Pb5CdS6 (P-3m1, trigonal), (10-10) face, thickness t = 7.1 Å by HSE06 => electron affinity (EA) 3.9 eV
Li2TaO3 (C2/m), (010) surface, 4.4 Å film by PBEsol => electron affinity (EA) 2.8 eV
Sc2MnNiO6 (P21/c), (010) surface, 5.3 Å film by PBEsol+U (remark: not the ground state) => electron affinity (EA) 4.6 eV
Rb2NiH4 (I4/mmm, tetragonal), (100) face, thickness t = 5.9 Å by r2SCAN => electron affinity (EA) 1.2 eV
Si (P21/m), (010) surface, 5.8 Å film, hydrogen-capped by LDA => electron affinity (EA) 3.2 eV
HgZn2S3 (R3m), (11-20) surface, 7.8 Å film by HSEsol => electron affinity (EA) 3.9 eV
K2PtAs2 (Cmcm, orthorhombic), (100) face, thickness t = 6.3 Å by r2SCAN => electron affinity (EA) 1.0 eV
YFBr2, Te substituting for Br in a sheet, 1 in 18 by HSE06 => electron affinity (EA) 5.1 eV